When AlB2-type YB2 is calculated with PET-OMAD-S (machine-learned potential), the G_Hill is 139.6 GPa, the polycrystalline Young's modulus (Hill) is 321.5 GPa, the second-order elastic constant C11 is 329.1 GPa, the second-order elastic constant C12 is 50.49 GPa, the second-order elastic constant C13 is 78.29 GPa and the second-order elastic constant C33 is 312.6 GPa. We ran r2SCAN on Li2PdH2 (space group I4/mmm) and found that its density of electronic states g(E) within roughly 0.2 eV on either side of the Fermi level is 0.077 states/eV per atom. When hexagonal PtTe (space group P6_3/mmc, hexagonal) (keeping the ZrTe lattice) is calculated with vdW-DF-cx (remark: doubtful), the density of electronic states g(E) within roughly 0.2 eV on either side of the Fermi level is 0.782 states/eV per atom and the ⟨v_F⟩ is 4.865 10⁵ m/s. We ran PBEsol on cubic Hg2S (space group Pn-3m, cubic) (remark: doubtful) and found that its density of electronic states g(E) within roughly 0.2 eV on either side of the Fermi level is 0.697 states/eV per atom.